Computed values

r²SCAN run on HfRhGe (101̄0) surface (P6̄2m), 11.3 Å slab finished: electronic density of states near the Fermi level (within about 0.2 eV) = 0.638 states/eV per atom
r2SCAN+SOC run on Y3Au2Ga (P4/mmm), (110) surface, 7.5 Å film finished: electronic density of states near the Fermi level (within about 0.2 eV) = 0.851 states/eV per atom